DFT results

Calculations on alpha-tungstic oxide [P4/nmm] (-1.2% (100) biaxial strain) with DFT (r2SCAN) yield an ω_max(Γ) of the simulation cell of 1065 cm-1, an E_strain of 3.162 meV per atom and an avg. in-plane stress (+ = tension) of -3.097 GPa.
Calculations on CaCuO2 [P4/mmm] with DFT (r2SCAN) yield an ω_max(Γ) of the simulation cell of 598.7 cm-1.
With r²SCAN+D3(BJ), we obtain for TiSnHfSe₆ [Cm] an ω_max(Γ) of the simulation cell of 275.5 cm-1.
With DFT (r2SCAN), we obtain for Bi₃Al₂Ga₂Sb [C2] an ω_max(Γ) of the simulation cell of 298.5 cm-1 and an enthalpy of mixing ΔH_mix from the I-42d end members GaAlBi₂ and GaAlSb₂ of 3.568 meV per atom.
With DFT (r2SCAN), we obtain for BiSbF₆ [Amm2] an ω_max(Γ) of the simulation cell of 471.0 cm-1.
Calculations on PbInSb [P3m1] with DFT (PBEsol) yield an ω_max(Γ) of the simulation cell of 126.7 cm-1.
With DFT (r2SCAN), we obtain for zinc-blende GaBi [F-43m] an ω_max(Γ) of the simulation cell of 192.1 cm-1, a ν_VRH of 0.266, a polycrystalline P-wave velocity of 3.204 km s⁻¹, a transverse wave speed c_T in a polycrystalline solid of 1.810 km s⁻¹ and a Debye temperature derived from elastic moduli of 188.6 K.
Calculations on AuCs₃Br₂ [Immm] with DFT (PBEsol) yield an ω_max(Γ) of the simulation cell of 77.75 cm-1.
Calculations on BaAsO₃ [Fm-3m] with DFT (r2SCAN) yield an ω_max(Γ) of the simulation cell of 579.8 cm-1.
With hybrid DFT (HSE06), we obtain for Rb₅CsCl₂Br₄ [C2/m] an ω_max(Γ) of the simulation cell of 110.3 cm-1 and an enthalpy of mixing ΔH_mix from the Immm end members Cs₃ClBr₂ and Rb₃ClBr₂ of 2.690 meV per atom.
Calculations on KRb₃Po₂ [P-4m2] with r²SCAN+D3(BJ)-ATM yield an ω_max(Γ) of the simulation cell of 104.0 cm-1 and an enthalpy of mixing ΔH_mix from the Fm-3m end members K₂Po and Rb₂Po of 4.546 meV per atom.
With DFT (PBEsol), we obtain for CdZn₂O₃ [Cmc2₁] an ω_max(Γ) of the simulation cell of 522.1 cm-1 and an enthalpy of mixing ΔH_mix from the P63mc end members ZnO and CdO of -0.404 meV per atom.
With DFT (PBEsol), we obtain for In₄NSbAs₂ [Pmm2] an ω_max(Γ) of the simulation cell of 473.4 cm-1 and an enthalpy of mixing ΔH_mix from the Pmm2 end members In₄NSb₃ and In₄NAs₃ of -4.675 meV per atom.
Calculations on Ga₂TeSe₂ [Cm] with rVV10 yield an ω_max(Γ) of the simulation cell of 268.0 cm-1.
With DFT (r2SCAN), we obtain for Ti₂HfBa₃O₉ [P-3m1] an ω_max(Γ) of the simulation cell of 778.0 cm-1.
With DFT (r2SCAN), we obtain for SrIn₂O₄ (strontium indium oxide) [P2₁/m] an ω_max(Γ) of the simulation cell of 587.0 cm-1.